Computed values

crystal; space group; theory; result
Ba2PtInO6; Fm-3m; r²SCAN; "barium 5d density of states at the Fermi energy per eV per barium atom 0.086; platinum 5d density of states at the Fermi energy per eV per platinum atom 1.74; indium 5s density of states at the Fermi energy per eV per indium atom 0.001; indium 5p density of states at the Fermi energy per eV per indium atom 0.030; oxygen 2p density of states at the Fermi energy per eV per oxygen atom 0.50"
SrIn2Si2O8; P21/c; r²SCAN; "avg. Bader vol. (Sr) 17.8 Å3; avg. Bader vol. (In) 13.9 Å3; avg. Bader vol. (Si) 2.8 Å3; avg. Bader vol. (O) 17.6 Å3"
C20H28N8Na2NiO6; P-1; r²SCAN+rVV10; "avg. Bader vol. (Na) 8.8 Å3; avg. Bader vol. (Ni) 8.4 Å3; avg. Bader vol. (C) 8.7 Å3; avg. Bader vol. (O) 16.0 Å3; avg. Bader vol. (N) 17.4 Å3; avg. Bader vol. (H) 6.8 Å3"
high-temperature Ru2Ge3; -; r²SCAN; conduction-band effective mass 2.20 m_e